Calculated properties

compound & system & method & remark & ⁷¹Ga C_Q [MHz] \\
\hline
InGaZnO4 with an amorphous structure & Ga atom (bonded to 4 O; 3.81 Å from the defect) at an O vacancy holding one H (charge +1; as H on metal; the missing O was bonded to 1 In and 2 Zn; nearest metals Zn at 2.0 Å, In at 2.1 Å, Zn at 2.3 Å, Ga at 2.8 Å and Ga at 3.0 Å) & HSE06 on r2SCAN geometries & such values missed their lab check; a learned potential made the glass & 10.1 \\